Calculated properties

| Crystal | Symmetry | Case | Theory | Result |
|---|---|---|---|---|
| NbP2S8 | P-4n2, tetragonal | - | r2SCAN meta-GGA | largest Pockels coefficient 0.97 pm/V; largest n3r 9.79 pm/V; largest n3r over the permittivity along the field 1.63 pm/V |
| YGaIrO6 | P-31c, trigonal | at 300 K | r2SCAN meta-GGA | lattice thermal conductivity within one 100 nm grain (a) 4.9 W/(m K); lattice thermal conductivity within one 100 nm grain (b) 4.9 W/(m K); lattice thermal conductivity within one 100 nm grain (c) 3.9 W/(m K) |